Within sX-LDA, the tetragonal tin disulfide(110) surface (space group I-42d, No. 122) (10.1-Å-thick slab) (remark: doubtful: it includes the strain energy of another functional's geometry) is found to have a surface energy of 0.69 J/m². Within DFT (PBEsol), the (11-20) surface of CsYSnCl6 (space group P312) (14.3 Å film) is found to have a surface energy of 0.17 J/m². the hexagonal Mg$_{3}$Zr$_{4}$(0001) surface (space group P6$_{3}$/m, No. 176) (5.0-Å-thick slab) was studied in HSE06 hybrid DFT (remark: doubtful: it includes the strain energy of another functional's geometry), where its surface energy equals 1.24 J/m². Within r²SCAN+rVV10, the monoclinic Na$_{2}$CrF$_{4}$(010) surface (space group P2$_{1}$/c, No. 14) (4.7-Å-thick slab) is found to have a surface energy of 0.42 J/m². Within HISS, the cubic Ti$_{3}$Ga(111) surface (space group Pm-3m, No. 221) (13.7-Å-thick slab) (remark: doubtful: it includes the strain energy of another functional's geometry) is found to have a surface energy of 2.14 J/m². the tetragonal Cu$_{4}$Si(110) surface (space group I4/m, No. 87) (7.9-Å-thick slab) was studied in r²SCAN-L (remark: doubtful: it includes the strain energy of another functional's geometry), where its surface energy equals 1.58 J/m². the tetragonal Zr$_{4}$CoPt(101) surface (space group P4/mcc, No. 124) (4.1-Å-thick slab) was studied in r2SCAN meta-GGA, where its surface energy equals 1.78 J/m². Within r2SCAN meta-GGA, the orthorhombic ordered Cd$_{0.5}$Zn$_{0.5}$O(010) surface (space group Pna2$_{1}$, No. 33) (3.4-Å-thick slab) is found to have a surface energy of 0.88 J/m². the tetragonal Hg$_{2}$SiTe$_{4}$(101) surface (space group I-42m, No. 121) (16.7-Å-thick slab) was studied in DFT (PBEsol), where its surface energy equals 0.18 J/m². Within HSE06 hybrid DFT, the orthorhombic Ti$_{2}$MoGe$_{6}$(001) surface (space group C222, No. 21) (6.7-Å-thick slab) (remark: doubtful: it includes the strain energy of another functional's geometry) is found to have a surface energy of 1.73 J/m². the monoclinic SrPdIn$_{4}$(100) surface (space group P2$_{1}$/m, No. 11) (4.4-Å-thick slab) was studied in HSE06 hybrid DFT (remark: doubtful: it includes the strain energy of another functional's geometry), where its surface energy equals 0.78 J/m². Within DFT (PBEsol), the (101) surface of Au2In (space group I4/mcm) (11.4 Å film) is found to have a surface energy of 0.88 J/m².